Computed values

Formula	Space group	System	Functional	Remark	Result
amorphous 5:1:6 indium-gallium-zinc oxide	-	O atom (bonded to 2 In, 1 Ga and 1 Zn; 3.12 Å from the defect) at interstitial H (charge -1; as a hydroxyl; nearest metals Zn at 2.4 Å, Zn at 2.5 Å, In at 2.5 Å, Zn at 2.5 Å and In at 2.9 Å)	HSE06 on r²SCAN geometries	such values missed their lab check; a learned potential made the glass; metals trap two of the electrons, and in HSE06 such forms are almost never as stable as charge +1; includes a lasting rearrangement of the glass; the sign means little, as η is near 1	C_Q(¹⁷O) -2.01 MHz
Si	Fd-3m	in uniaxial strain normal to (100), lateral lattice held	RPBE	not checked against measurements	ideal strength under uniaxial strain (first maximum of the true stress) 25.6 GPa; engineering strain at the peak of the tensile stress–strain curve 30 %
NbN	Fm-3m	in shear on (110) along [1-10], other stresses relaxed	r2SCAN	in r2SCAN the structure is unstable, or nearly so, even before it's strained	true (Cauchy) shear stress when sheared by 1.4% 3.84 GPa; true (Cauchy) shear stress when sheared by 3.5% 9.02 GPa; true (Cauchy) shear stress when sheared by 7% 16.7 GPa; true (Cauchy) shear stress when sheared by 10.5% 22.3 GPa; true (Cauchy) shear stress when sheared by 14% 25.1 GPa; true (Cauchy) shear stress when sheared by 17.5% 25.7 GPa
interstitially O-doped (2 -3 5)/(-1 0 -1) asymmetric GB (104°) in the MnP-type phase of NiSi	-	rank 3 among 156 sites, lowest MLIP energy first, solute density 0.79 nm⁻²	PBEsol + Landauer transport	the same calculation in r2SCAN missed its lab check on pure metals' clean boundaries; the solute changed the boundary's structure; may depend on the cell's size; may not be converged	solute contribution to the specific grain boundary resistance -0.191 fΩ m²; specific resistance (resistance × area) 1.66 fΩ m²; average electron reflection coefficient, incident from the (2 -3 5) grain 48.2 %; average electron reflection coefficient, incident from the (-1 0 -1) grain 52.1 %; areal Landauer conductance 0.3025 ×10¹⁵ S/m²
aqueous Si(OH)3-OSi(OH)3 + H2F3⁻ reaction (Si–O cleavage, SiO2 cluster model)	-	extra explicit waters: 3, etchant: 1 M, mechanism: associative	ωB97M-V/C-PCM//B3LYP-D4	this method missed its lab check	G(reactant complex) − G(separated reactants) at 25 °C -0.6 kJ/mol; G(TS1) − G(separated reactants) for Si–F formation at 25 °C 31.5 kJ/mol; Gibbs energy of the addition intermediate at 25 °C measured from the isolated reactants 19.7 kJ/mol; G_rel of transition state 2 (H transfer and Si–O bond rupture, 25 °C, zero at the isolated reactants) 38.5 kJ/mol; relative free energy of the product complex (PC) at 25 °C, with the sum of the isolated reactants set to zero -12.9 kJ/mol
Al at the Σ5 (210)[001] symmetric tilt grain boundary in fcc Rh	-	most stable site, one solute atom per 0.81 nm²	r2SCAN	-	nearest Rh neighbour distance from the Al solute 2.36 angstrom; Al solute charge from Bader analysis 2.07 e; V_Voronoi of the Al solute 14.1 Å3
Al	Fm-3m	Cr on Al's site at the coherent twin boundary on (111)	r2SCAN	not checked against measurements; the reference site may not be converged	segregation energy at the site closest to the fault plane (negative = bound) 0.033 eV; minimum segregation energy among sites near the fault, negative if attractive 0.018 eV
indium gallium oxide (amorphous, 1 In per 1 Ga)	-	O atom (bonded to 2 In and 1 Ga at 1.81 to 2.17 Å), quenched sample no. 2, free of defects	LAK on r²SCAN geometries	such values missed their lab check; a learned potential made the glass	C_Q(¹⁷O) 3.57 MHz
elementary step Ta(CH3)3Cl2* + AlH(CH3)2* → Ta(CH3)3Cl* + AlH(CH3)2Cl* on Al-terminated Al3Ta(110)	-	-	harmonic transition-state theory on RPBE//rev-vdW-DF2	an adsorbed state has a lower form, perhaps behind a barrier; DFT didn't follow the whole path	log10 of the forward rate constant in site⁻¹ s⁻¹ at 200 °C and unit coverages 1.5; log10 of the forward rate constant in site⁻¹ s⁻¹ at 300 °C and unit coverages 3.4; log10 of the forward rate constant in site⁻¹ s⁻¹ at 400 °C and unit coverages 4.7
Ga dangling bond (backed by three N) with Si in place of the Ga near the interface of Si3N4 on the polar faces of GaN	-	0.6 Å deep in GaN, interface 1, Ga-face (0001) GaN/Si3N4	r2SCAN	one site in one model; not checked against measurements	passivation reaction energy (negative if exothermic) exchanging atoms with Si and α-Ga (Fermi level at mid-gap of GaN) -0.27 eV
amorphous SiC:H dielectric whose H atomic fraction is 42% (represented by Si40C44H60)	-	reaction Si-Si + NH3 → Si-NH2 + H-Si of one molecule with one Si-Si bond, at one 2.39 Å bond picked for a low product, with the attacked Si bonded to 1 H, 2 C and 1 Si, and the leaving Si to 2 C and 2 Si at angles of 95°, 115° and 130° to the bond, with the molecule beside it, before it reacts	r²SCAN+rVV10	the glass is a bond-switching model; other bonds change too	Bader atomic charge Q of the attacked silicon centre 1.99 e; atoms-in-molecules (AIM) net charge of the leaving silicon 1.61 e; partial charge (Bader) on the molecule's N -1.24 e; q_Bader(transferred H) 0.42 e
SiH3(NMe2) adsorbed on hydroxylated monoclinic HfO2(001), with 7.6 bridging OH per nm²	-	coverage 0.95 per nm², intact	r²SCAN+rVV10	not checked against measurements; partly dissociated, with a bond stretched by over 18%	electronic adsorption energy ΔE_ads, exothermic negative -1.01 eV
Cl at the Mo Σ3 (111) symmetric tilt GB with [1-10] tilt axis (bcc)	-	one impurity atom per 0.69 nm²	RPBE	only its sign in r2SCAN was checked against measurements	Rice-Wang change in work of separation per solute atom, solute at its most stable site on either fracture surface (negative if embrittling) -4.33 eV
initially clean bixbyite In2O3(111) with 0.6 O atoms per nm² each replaced by 2 Br	-	reaction O(surface) + 2 HBr(g) → 2 Br(surface) + H2O(g), surface unit cell of 1.78 nm²	r²SCAN+rVV10	not checked against measurements	mean ΔE_rxn from zero up to this coverage -3.65 eV
In2O3 (Ia-3) with Mo on 6.25% of the In sites (1.9×10²¹ cm⁻³)	-	periodic array of neutral dopants, site beside 6 O, at the undoped r2SCAN lattice, site symmetry -3, no spin-orbit coupling	LAK on r²SCAN geometries	not checked against measurements; another form is close in energy, and other methods may prefer it; dopant states pin the Fermi level, so the carrier count is an estimate	proportion of the CBM wavefunction residing on Mo 11 %; conduction band edge spin splitting (minority minus majority) 0.122 eV
non-crystalline SiO2 with 4.1 surface OH groups per square nanometer	-	reaction Mo(cht)(CO)3 → Mo(cht)(CO)2* + CO (Mo(cht)(CO)3 = tricarbonyl(cycloheptatriene)molybdenum) at a full inhibitor layer of (dimethylamino)trimethylsilane (bound by SiMe3(NMe2) + H* → SiC3H9* + C2H7N; 2.8 per nm²), less one molecule per cell,, surface cell area 1.45 nm², p = 10 Pa	transition-state theory on rev-vdW-DF2//r²SCAN+rVV10	not checked against measurements; from a constrained structure, not a true saddle; one patch of a glass that a learned potential made; the slab has a lower form; with estimated vibrations	Arrhenius activation energy Ea with the adsorbed state as initial state, T = 250 °C 2.06 eV; base-10 logarithm of the unimolecular rate constant from the adsorbed state in s⁻¹ at 250 °C -7.1; log10 of the rate constant of the reverse reaction in s⁻¹ at 250 °C 6.8; log10 of the reaction probability per impingement at T = 250 °C -19.5
gas-phase dissociation MoCp2F → MoCp2 + F	-	-	PBE0-D3(BJ)//ωB97X-D3(BJ)	not checked against measurements	bond dissociation energy at 0 K 4.35 eV
Ruddlesden-Popper Sr3Zr2O7	-	stress-free, space group Cmc21, the ideal Ruddlesden-Popper cell's axes a ≤ b, single domain at 0 K and fixed strain	LDA	not checked against measurements	dielectric constant along b between fields of ±1 MV/cm 29.1; ΔPb at 1 MV/cm (stiffer polarity) 2.45 μC/cm²; stored energy density U under an electric field of 1 MV/cm in the less polarizable sense along b 1.22 J/cm³; ΔPb from 0 to 1 MV/cm (E ∥ b, softer sense) 2.54 μC/cm²; Wst (1 MV/cm, E ∥ b, softer sense) 1.27 J/cm³
rupture of the Si–Br bond of the post-halogen-etch silicon model cluster SiH2(SiH3)–Br by HF(aq)	-	extra explicit waters: 3, etchant: 1 M, mechanism: associative	LC-ωPBE-D3(BJ)/SMD//B3LYP-D4	this method missed its lab check; rough, as its top isn't a saddle	Gibbs free energy barrier at 25 °C (largest rise from the reactants or any preceding minimum) 35.6 kJ/mol; common logarithm of the transition-state theory (TST) rate per bond per second in 1 molar etchant at 25 °C 6.6
PtCl(CO)2* → PtCl(CO)* + CO* on Si-terminated PtSi(011) (b < a < c)	-	-	harmonic transition-state theory on optB88-vdW//rev-vdW-DF2	the same calculation in rev-vdW-DF2 missed its lab check on barriers; a bond is so stretched that an adsorbate may be little more than its pieces; the barrier may be too low, as DFT didn't follow the whole path	decadic logarithm of the forward rate coefficient in s⁻¹ at 200 °C 7.8; decadic logarithm of the forward rate coefficient in s⁻¹ at 300 °C 8.8; decadic logarithm of the forward rate coefficient in s⁻¹ at 400 °C 9.5
amorphous In-Zn oxide (In:Zn = 1:1)	-	21 O atoms (those within 4 Å of the defect) at an O vacancy holding one H (charge -1; as H on metal; the missing O was bonded to 3 In and 1 Zn; nearest metals In at 1.7 Å, In at 2.3 Å, In at 2.5 Å, In at 2.5 Å and Zn at 3.5 Å)	r2SCAN	not checked against measurements; a learned potential made the glass; it may ionize in a larger cell; metals trap two of the electrons, and in HSE06 such forms are almost never as stable as charge +1; without the cell's charged background, about 0.2 eV higher per unit of positive charge	mean initial-state chemical shift in O 1s binding energy with respect to the same sites in the defect-free host -0.12 eV
C2H6 adsorbed on a free monolayer of MoS2, with one top S in 16 missing	-	coverage 0.72 per nm², intact	ωB97M-V//r²SCAN+rVV10	not checked against measurements	electronic adsorption energy ΔE_ads, exothermic negative -0.30 eV
Si2N2O	-	primary O recoil, sinoite lattice with c < b < a, 2-fold Si-coordinated site, cell size 200 atoms, temperature 0 K, knock-on direction ca. 3° off [0-10], 100° off the vector to a bonded neighbour, one simulation with 13.1 eV transferred to the struck atom	PBEsol on r²SCAN geometries	not checked against measurements	stored energy E_stored of the displacement damage after structural relaxation 6.73 eV
bare (111) face of copper	-	tetrakis(tert-butoxo)hafnium adsorbed on a full inhibitor layer of butylphosphonic acid (bound by BuPO3H2 → PC4H10O3* + ½ H2; 5.4 per nm²), surface cell area 1.48 nm², p = 10 Pa	transition-state theory on r²SCAN+rVV10	not checked against measurements; with estimated vibrations	log10 of the equilibrium site occupancy (fraction of sites) by the intact molecule at 250 °C, neglecting reactions -11.8